formula	space group	case	method	remark	formation enthalpy [eV]
NbWMoS6	P3m1	neutral S-on-W antisite, 36-atom cell, from the pure elements	r2SCAN+SOC	doubtful: it includes the strain energy of another functional's geometry	6.5
NbW2ReSe8	Imm2	neutral Re_W, 24-atom cell, chemical potentials of the pure elements	PET-OMAD-S+D3(BJ) (machine-learned potential)	-	1.1
NaLiH2S2	C2	neutral Na-on-Li antisite, 24-atom cell, from the pure elements	r2SCAN+D4	doubtful: it includes the strain energy of another functional's geometry	0.4
CaYPd6	P4/mmm	neutral Y vacancy, 32-atom cell, from the pure elements	r2SCAN+SOC	doubtful: it includes the strain energy of another functional's geometry	5.3
cubic CsCdCl3	Pm-3m	neutral H_i, 35-atom cell, chemical potentials of the pure elements	LDA	doubtful: it includes the strain energy of another functional's geometry	0.7
Rb2LiLuCl6	Fm-3m	neutral V_Li, 40-atom cell, chemical potentials of the pure elements	PBEsol+D3	doubtful: it includes the strain energy of another functional's geometry	4.9
LiMgFeO3	C2	neutral Fe vacancy, 36-atom cell, from the pure elements	HSE06	doubtful: it includes the strain energy of another functional's geometry	6.7
LiLuPdGe	F-43m	neutral Li-on-Ge antisite, 32-atom cell, from the pure elements	r2SCAN	-	2.3